NbAlO₄ (space group C2/c), (110) surface, 8.6 Å slab by LAK -> calculated band gap 2.8 eV
SrLi₂AsH (space group Cmcm) by HISS -> calculated smallest direct gap 2.418 eV, hole mass (harmonic mean over directions) 0.397 m_e